We ran r2SCAN+rVV10 on a surface Cu atom (bonded to 9 Cu, and to 2 C of the adsorbate; 0.1 Å above the adsorbate-free surface's top heavy atom; one of 2 alike) beside intact adsorbed C2H2 on bare Cu(111) (coverage 1.14 per nm²) and found that its shortest bond length Cu-Cu is 2.44 Å, its longest bond length Cu-Cu is 2.77 Å, its shortest bond length Cu-C (to the adsorbate) is 2.08 Å and its longest bond length Cu-C (to the adsorbate) is 2.09 Å.